Simulation summary

According to r²SCAN, Sn impurity at the bcc-Mo Σ11(113)[1-10] STGB (Mo substitutional site, 2.3 Å off the boundary plane, 1 solute/0.99 nm²) (remark: this method missed its lab check) has a ΔE_seg (bulk Mo substitutional reference, negative = exothermic segregation) of -0.46 eV.

At the r²SCAN level, P at the coincidence interface of Mo(110) with N-terminated WC-type TaN(0001) (most stable interstitial site, one solute atom per 1.05 nm², matched at 15:14 surface cells, rotated by 0.4°, TaN strained by 1.4% and -0.7%) (remark: not checked against measurements; an idealized interface, with no sites tried inside the TaN) shows a ΔE_seg (bulk Mo substitutional reference, negative = exothermic segregation) of 0.24 eV.

At the RPBE level, Mn at the coincidence interface of Mo(110) with Ru(0001) (one solute atom per 1.05 nm², matched at 15:16 surface cells, rotated by 24.7°, Ru strained by 3% and 0.9%) (remark: not checked against measurements; an idealized interface, with no sites tried inside the Ru) shows a min E_seg vs. substitutional solute in bulk Mo (E_seg < 0: segregation favored) of -0.27 eV.